Calculated properties

Calculations on tetragonal SnZnHgO4 (P4_122) with HSE06 yield a theoretical E_gap of 1.8 eV.
Calculations on orthorhombic Nb2PS (Pmm2) with r2SCAN yield a bulk modulus B0 of 190 GPa.
With r2SCAN+rVV10 with HSE06 band edges, we obtain for P-62m Pd2Si(10-10) on P21/m V2O5(001) (remark: this method failed a lab check: a barrier's change between two metals on one substrate) an electron barrier height of 0.300 eV and a hole barrier height of 2.53 eV.
Calculations on a tetragonal SnO2(100)/monoclinic SrGa4O7(001) stack, coincidence cell 2 with r2SCAN+rVV10 with HSE06 band edges yield a valence band offset of SnO2 with respect to SrGa4O7 of -0.228 eV and a conduction band offset of SnO2 with respect to SrGa4O7 of -1.75 eV.
With r2SCAN+rVV10, we obtain for 1L WSSe (Se side down) contacted by graphite an unrelaxed work of separation W_sep of 0.329 J/m^2, a vertical distance between the monolayer and the surface of 3.59 Å, a contact work function of 4.29 eV and a sheet-induced vacuum level shift of 0.903 eV.
Calculations on Fm-3m LiF(100) on P213 FeSi(100) with r2SCAN+rVV10 yield an ideal work of separation of 0.372 J/m^2, a minimum interfacial distance of 2.37 Å and an interfacial dipole of -1.20 eV.
With r2SCAN+rVV10 with HSE06 band edges, we obtain for a γ-Li3PO4(100)/monoclinic LuNbO4(110) stack a valence band offset of Li3PO4 with respect to LuNbO4 of -1.24 eV and a conduction band offset of Li3PO4 with respect to LuNbO4 of 1.52 eV.
Calculations on the cubic ZnS(110)/cubic PbTe(100) interface, coincidence cell 2 with r2SCAN+rVV10 yield an ideal work of separation of 0.297 J/m^2, a minimum interfacial distance of 2.74 Å and an interfacial dipole of 0.519 eV.
Calculations on cubic ScPdSb(110) with a 1T-PdTe2(0001) overlayer with r2SCAN+rVV10 with HSE06 band edges (remark: this method failed a lab check: a barrier's change between two metals on one substrate) yield an electron barrier height of 0.515 eV and a hole barrier height of -0.115 eV.
With r2SCAN+rVV10 with HSE06 band edges, we obtain for a vertical WS2/PdSe2 heterostructure of monolayers a conduction band offset of WS2 with respect to PdSe2 of -0.0574 eV.
With HSE06 + SOC, we obtain for the interface of Al0.6875Ga0.3125N with GaN grown on GaN(10−10) (remark: this method failed a lab check: barrier for holes) a valence band offset of Al0.6875Ga0.3125N with respect to GaN of -0.360 eV.
With r2SCAN+rVV10, we obtain for I4/mmm La2BiO2(103) on Fd-3m Si(110), fit 4 (remark: this method failed a lab check: work of separation) an ideal work of separation of 1.54 J/m^2.
Calculations on the ε-GaSe(0001)/hexagonal ZnS(0001)A [4H polytype] interface with r2SCAN+rVV10 yield an ideal work of separation of 0.187 J/m^2, a minimum interfacial distance of 3.38 Å and an interfacial dipole of -0.00563 eV.
With an estimate of the branch point (r2SCAN+rVV10), we obtain for AlTe2Br4 (I4/mmm) a branch-point energy EBP above the valence-band edge of 1.58 eV.
Calculations on the cubic K2SiF6(111)/orthorhombic PtF4(100) interface with r2SCAN+rVV10 yield an ideal work of separation of 0.208 J/m^2, a minimum interfacial distance of 2.74 Å and an interfacial dipole of -1.09 eV.
Calculations on the Ta(110)–KBr(110) interface with r2SCAN+rVV10 with HSE06 band edges yield an electron barrier height of 1.71 eV.
Calculations on Fm-3m Ir(111) on Fm-3m Rh(111) with r2SCAN+rVV10 yield an ideal work of separation of 5.68 J/m^2, a minimum interfacial distance of 2.68 Å and a work function of Ir minus that of Rh of 0.407 eV.
Calculations on an orthorhombic InVO4(010)/hexagonal MoS2(0001) stack with r2SCAN+rVV10 with HSE06 band edges yield a valence band offset of InVO4 with respect to MoS2 of -3.73 eV and a conduction band offset of InVO4 with respect to MoS2 of -0.528 eV.
Calculations on hexagonal GaN(0001)A with a hexagonal Tm(0001) overlayer, coincidence cell 3 with r2SCAN+rVV10 with HSE06 band edges (remark: this method failed a lab check: a barrier's change between two metals on one substrate; 4f levels left out) yield an electron barrier height of 1.24 eV and a hole barrier height of 1.95 eV.
Calculations on SrZr0.25Ti0.75O3/SrGeO3 on NdGaO3(001) with a dielectric-dependent hybrid + SOC yield a valence band offset of SrZr0.25Ti0.75O3 with respect to SrGeO3 of -0.144 eV, a theoretical bandgap of SrZr0.25Ti0.75O3 of 3.82 eV and a theoretical bandgap of SrGeO3 of 2.32 eV.
With r2SCAN+rVV10, we obtain for monoclinic Ti2Ga2O7 (C2/m) (partner: Cu(001)) an interfacial adhesion work W_adh with Cu(001) at the r²SCAN+rVV10 level of 0.69 J/m^2, a wetting ratio with the copper (001) surface calculated using r2SCAN with the rVV10 van der Waals correction of 0.17 and an interface energy with Cu(001) (r2SCAN+rVV10) of 2.17 J/m^2.
Calculations on a cubic AlAs(110)/tetragonal SrWO4(001) stack with r2SCAN+rVV10 with HSE06 band edges yield a valence band offset of AlAs with respect to SrWO4 of 3.58 eV and a conduction band offset of AlAs with respect to SrWO4 of -0.390 eV.
Calculations on Fm-3m Pt(100) on P63mc GaN(10-10) with r2SCAN+rVV10 yield a minimum interfacial distance of 2.06 Å and an interfacial dipole of 0.677 eV.
Calculations on tetragonal CoNb8Si3 (P4/mcc) with r2SCAN yield a net magnetic moment μ of 0.0 μ_B/atom.